{"compound": "CePaAsN2", "space_group": "I4mm", "method": "hybrid DFT (HSE06)", "calculated band gap [eV]": 0.69}
{"compound": "Sn4BiSb", "space_group": "Pmmm", "method": "r²SCAN+rVV10", "bulk modulus [GPa]": 56}
{"compound": "Ba₂Mg₄GaGe₃", "space_group": "P4̄m2, #115", "method": "DFT (r2SCAN)", "mean Bader charge (Ba) [e]": 1.19, "mean Bader charge (Mg) [e]": 1.47, "mean Bader charge (Ga) [e]": -1.27, "mean Bader charge (Ge) [e]": -2.33}
{"compound": "Al₂Se₃", "space_group": "Pnma, #62", "method": "DFT (r2SCAN)", "hole mass (along c) [m_e]": 1.0, "hole mass (along a) [m_e]": 1.8, "hole mass (along b) [m_e]": 1.9}
{"compound": "Ca₈Pd₂Au", "space_group": "Cm, #8", "method": "DFT (r2SCAN)", "density [g/cm³]": 3.50}
{"compound": "Tl3U2VSe6", "space_group": "C2/m", "method": "r²SCAN+rVV10", "electrons per atom (filled shells, V 3d)": 3.7, "band centre from the valence band top (filled shells, V 3d) [eV]": -1.50, "electrons per atom (filled shells, Se 4p)": 4.5, "band centre from the valence band top (filled shells, Se 4p) [eV]": -3.30}
{"compound": "Pd₂IrO₆", "space_group": "Pnnm, #58", "method": "DFT (r2SCAN)", "volume [Å³ per atom]": 10.6}
{"compound": "LiSrPdF₆", "space_group": "C2, #5", "method": "r²SCAN shifted to the HSE06 gap", "calculated onset above band gap [eV]": 0.05, "onset of direct absorption at 10 per μm [eV]": 5.76, "direct absorption at 589 nm [per μm]": 0.00, "efficiency of an ideal solar cell 0.5 μm thick by direct absorption [%]": 3.4}
{"compound": "C₁₆H₁₈ClNO₃", "space_group": "P2₁, #4", "method": "r²SCAN+rVV10", "field gradient Vzz (N) [×10²¹ V/m²]": 2.66, "field gradient's asymmetry (N)": 0.28, "quadrupole coupling size (N) [MHz]": 1.32, "highest NQR line (N) [MHz]": 1.08, "field gradient Vzz (Cl) [×10²¹ V/m²]": 34.8, "field gradient's asymmetry (Cl)": 0.09}
{"compound": "Ba₄P", "space_group": "Fdd2, #43", "method": "r²SCAN+rVV10", "plasma frequency [eV]": 0.58, "rms Fermi velocity [×10⁵ m/s]": 1.72, "resistivity times mean free path [×10⁻¹⁶ Ω m²]": 273, "lowest plasma frequency [eV]": 0.48, "highest plasma frequency [eV]": 0.73, "resistivity times mean free path along best axis [×10⁻¹⁶ Ω m²]": 210}
{"compound": "AgMg₂GeTe₄", "space_group": "I4̄2m, #121", "method": "r²SCAN+rVV10", "daylight through a 10 nm film [%]": 64, "width of hyperbolic range [eV]": 0.10, "mean interband ε2 from 800 to 2500 nm": 1.9}
{"compound": "SiO₂", "space_group": "Pnnm, #58", "method": "r²SCAN + spin-orbit coupling", "valence spin splitting [meV]": 0.00, "valence spin splitting coefficient α [eV Å]": 0.00, "conduction spin splitting [meV]": 0.00, "conduction spin splitting coefficient α [eV Å]": 0.00}
{"compound": "BaNiIn", "space_group": "C2/m, #12", "method": "DFT (r2SCAN)", "colour CIELAB (L*)": 76, "colour CIELAB (a*)": 1, "colour CIELAB (b*)": 4, "colour CIELAB (C*)": 4}
{"compound": "KLiUSe3", "space_group": "P21/m", "method": "r²SCAN+rVV10", "electrons per atom (filled shells, K 3p)": 6.0, "band centre from the Fermi level (filled shells, K 3p) [eV]": -14.35, "electrons per atom (filled shells, U 6d)": 2.4, "electrons per atom (filled shells, U 5f)": 2.9, "band centre from the Fermi level (filled shells, U 5f) [eV]": -1.17, "electrons per atom (filled shells, Se 4p)": 4.7}
{"compound": "LaCdSnH", "space_group": "P4/nmm, #129", "method": "DFT (r2SCAN)", "mean Bader basin volume (La) [Å³]": 22.9, "mean Bader basin volume (Cd) [Å³]": 22.6, "mean Bader basin volume (Sn) [Å³]": 30.4, "mean Bader basin volume (H) [Å³]": 8.9}
{"compound": "NaRhSe2", "space_group": "P-3m1", "method": "r²SCAN shifted to the HSE06 gap", "refractive index at long wavelengths": 3.24, "electronic permittivity": 10.5, "refractive index at 589 nm": 4.94, "birefringence at long wavelengths": 0.565, "birefringence at 589 nm": 1.231, "onset of direct absorption at 1 per μm [eV]": 1.81}